Calculated properties

formula & symmetry & functional & volume [A^3/atom] \\
\hline
Rb$_2$AuBr$_7$ & I4/mmm & GGA-PBEsol & 34.6 \\